* MnH₁₂TeO₉ in R3, No. 146, external pressure of 3 GPa: r²SCAN+SOC largest local magnetic moment (spin contribution) 4.595 Bohr magnetons, magnitude of the largest atomic orbital magnetic moment 0.001 Bohr magnetons
* ScTi3N4 in P63/mmc, on the lattice of YTi3N4: r2SCAN compression modulus 208 GPa